When KMg3Ti2Sb3O15 (space group P-3) is calculated with HSE06, the calculated electronic band gap is 4.81 eV. When calcium orthostannate (space group Pbam) is calculated with G0W0 with spin-orbit coupling, the calculated electronic band gap is 5.17 eV. Experimentally, Ca2SnO4 (Pbam) has a band gap of 5.05 eV. We ran r²SCAN on lanthanum hafnium oxide (space group P2₁) and found that its ρ is 7.91 g/cm3, its energy relative to competing phases is 40 meV atom⁻¹ and its crystal binding energy relative to isolated atoms is 7.49 eV/atom. As measured, La2Hf2O7 (pyrochlore, Fd-3m) has a density of 7.84 g/cm³. We ran r2SCAN+rVV10 on Ba₂RhGa (space group R3m) and found that its K_0 is 20 GPa.